DFT results

Within PBE0-D3(BJ) on r²SCAN+rVV10 geometries, the reaction Si-CH3 + HF → Si-F + CH4 of one molecule with one Si-CH3 bond in amorphous SiC:H with a hydrogen content of 42 at.% (simulation cell Si$_{40}$C$_{44}$H$_{60}$) (at one 1.85 Å bond picked for a low transition state, with the attacked Si bonded to 4 C, and the leaving C to 3 H and 1 Si at angles of 105°, 111° and 116° to the bond) (remark: barely checked against measurements; the glass is a bond-switching model; probably about 0.2 eV too low, to judge by coupled cluster on molecules) is found to have a transition-state energy (relative to the free gas and the empty glass) of 1.26 eV and an activation barrier (from the molecule's lowest state beside the bond) of 1.64 eV.